## Al3GaN4 (#156), neutral missing nitrogen atom (V(N)) (site 4 of 4), supercell of 32 atoms
SCAN results
remark: doubtful
net spin moment of the cell: 0.188 μB
largest spin moment on one atom: 0.013 μB

## Sr2TaN3 (#15), selenium substituting for nitrogen (Se(N)) (site 1 of 4), substituted fraction x = 1/12
mTASK results
net spin moment of the cell: 1.001 μB
largest spin moment on one atom: 0.366 μB

## Hf4S2Se5Te (#6), neutral missing tellurium atom (V(Te)), supercell of 48 atoms
rVV10 results
remark: doubtful
net spin moment of the cell: 0.355 μB
largest spin moment on one atom: 0.033 μB

## Si (#12), aluminum at a substitutional site (Al(Si)) (site 1 of 4), Al doping level: 2.08%
r2SCAN meta-GGA results
remark: doubtful
net spin moment of the cell: 0.249 μB
largest spin moment on one atom: 0.023 μB

## CoCl3, neutral missing chlorine atom (V(Cl)) in a sheet, supercell of 32 atoms
PBEsol+SOC results
net spin moment of the cell: 2.998 μB
largest spin moment on one atom: 1.308 μB
largest orbital moment on one atom, in size: 0.119 μB

## Yb2RuH6 (#225), neutral missing ytterbium atom (V(Yb)), supercell of 36 atoms
PBEsol+SOC results
remark: 4f levels left out; 4f moments left out
net spin moment of the cell: 1.971 μB
largest spin moment on one atom: 0.391 μB
largest orbital moment on one atom, in size: 0.061 μB

## 15R-SiC (#160), iridium substituting for silicon (Ir(Si)) (site 2 of 5), substituted fraction x = 1/20
r2SCAN meta-GGA results
remark: doubtful
net spin moment of the cell: 0.219 μB
largest spin moment on one atom: 0.072 μB

## Cs2MgCdP2 (#115), neutral missing phosphorus atom (V(P)), supercell of 24 atoms
DFT (PBEsol) results
remark: doubtful
net spin moment of the cell: 0.473 μB
largest spin moment on one atom: 0.047 μB